Calculated properties

Calculations on ordered Ge0.5Si0.5O2 [P3] (P3 order with 62% unlike pairs) with PBE yield a formation energy per atom of -2.2 eV/atom.
Calculations on BaPbNb2O6 [P4/mmm] with PBEsol yield a formation energy per atom of -2.5 eV/atom.
With r²SCAN, we obtain for Cd3Pb5O8 [Imm2] (remark: doubtful: it includes the strain energy of another functional's geometry) a formation energy per atom of -1.1 eV/atom.
With LDA, we obtain for B2NP [P-6m2] a formation energy per atom of 0.0 eV/atom.
With r²SCAN+D3(BJ), we obtain for AlB5Sb6 [Amm2] (remark: doubtful: it includes the strain energy of another functional's geometry) a formation energy per atom of 0.9 eV/atom.
Calculations on Sb2GaP2As [P3m1] with PBE+D3(BJ) yield a formation energy per atom of 0.2 eV/atom.
With r²SCAN, we obtain for W7Re [P-4m2] a formation energy per atom of 0.1 eV/atom.
With PBE+D3(BJ), we obtain for ordered Mg0.5Zn0.5O [Cm] (Cm order with 56% unlike pairs) (remark: doubtful: it includes the strain energy of another functional's geometry) a formation energy per atom of -2.1 eV/atom.